Simulation summary

crystal  space group  system  theory  result
dibarium pyrophosphate (Ba<sub>2</sub>P<sub>2</sub>O<sub>7</sub>)  Pnma, #62  temp. 600 K  r2SCAN  phononic part of the thermal conductivity for heat flow along the crystallographic a axis 0.96 W m⁻¹ K⁻¹; lattice thermal conductivity along the b axis 0.90 W m⁻¹ K⁻¹; lattice thermal conductivity κ<sub>l</sub> in the c direction 0.75 W m⁻¹ K⁻¹
Ba<sub>3</sub>In<sub>2</sub>MoO<sub>9</sub>  Immm, #71  temp. 300 K  r2SCAN  phononic part of the thermal conductivity for heat flow along the crystallographic a axis 2.4 W m⁻¹ K⁻¹; lattice thermal conductivity along the b axis 2.6 W m⁻¹ K⁻¹; lattice thermal conductivity κ<sub>l</sub> in the c direction 2.2 W m⁻¹ K⁻¹
SrAl2Se4  Cccm  at 600 K  r²SCAN+rVV10  lattice thermal conductivity κ<sub>L</sub> 1.4 W m⁻¹ K⁻¹; isotope-pure lattice thermal conductivity (LTC) 1.4 W m⁻¹ K⁻¹; lattice contribution to the thermal conductivity with 100 nm grains 1.1 W m⁻¹ K⁻¹; lattice contribution to the thermal diffusivity 0.90 mm²/s; isochoric heat capacity per unit volume 1.53 MJ/(m³ K); heat-capacity-weighted anharmonic linewidth-to-frequency ratio in percent 3.0
Ba<sub>2</sub>Ca<sub>2</sub>BiSbO  I4mm, #107  temp. 300 K  r²SCAN+rVV10  phononic part of the thermal conductivity for heat flow along the crystallographic a axis 3.4 W m⁻¹ K⁻¹; lattice thermal conductivity along the b axis 3.4 W m⁻¹ K⁻¹; lattice thermal conductivity κ<sub>l</sub> in the c direction 1.3 W m⁻¹ K⁻¹
GaRhSe<sub>3</sub>  Pnma, #62  temp. 600 K  r²SCAN+rVV10  phononic part of the thermal conductivity for heat flow along the crystallographic a axis 2.3 W m⁻¹ K⁻¹; lattice thermal conductivity along the b axis 10 W m⁻¹ K⁻¹; lattice thermal conductivity κ<sub>l</sub> in the c direction 2.5 W m⁻¹ K⁻¹
MgNi2O4  I41/a  at 300 K  r²SCAN+U  lattice thermal conductivity κ<sub>L</sub> 23 W m⁻¹ K⁻¹; isotope-pure lattice thermal conductivity (LTC) 23 W m⁻¹ K⁻¹; lattice contribution to the thermal conductivity with 100 nm grains 12 W m⁻¹ K⁻¹; lattice contribution to the thermal diffusivity 7.5 mm²/s; isochoric heat capacity per unit volume 3.04 MJ/(m³ K); heat-capacity-weighted anharmonic linewidth-to-frequency ratio in percent 0.92
CdZn<sub>2</sub>Se<sub>3</sub>  Cc, #9  temp. 300 K  r²SCAN+rVV10  lattice thermal conductivity κ<sub>L</sub> 5.9 W m⁻¹ K⁻¹; isotope-pure lattice thermal conductivity (LTC) 6.0 W m⁻¹ K⁻¹; lattice contribution to the thermal conductivity with 100 nm grains 2.8 W m⁻¹ K⁻¹; lattice contribution to the thermal diffusivity 3.6 mm²/s; isochoric heat capacity per unit volume 1.63 MJ/(m³ K); heat-capacity-weighted anharmonic linewidth-to-frequency ratio in percent 1.7
NiTeO<sub>4</sub>  Imma, #74  temp. 600 K  r²SCAN+U  lattice thermal conductivity κ<sub>L</sub> 6.6 W m⁻¹ K⁻¹; isotope-pure lattice thermal conductivity (LTC) 6.7 W m⁻¹ K⁻¹; lattice contribution to the thermal conductivity with 100 nm grains 4.8 W m⁻¹ K⁻¹; lattice contribution to the thermal diffusivity 2.3 mm²/s; isochoric heat capacity per unit volume 2.90 MJ/(m³ K); heat-capacity-weighted anharmonic linewidth-to-frequency ratio in percent 2.9